cubic Laves phase YCo2 in Fd-3m
functional: r2SCAN meta-GGA
calculated density: 7.44 g/cm3
E_compound − E_competing phases: 51 meV/atom
cohesion energy: 4.61 eV/atom
D(EF): 1.05 per eV per atom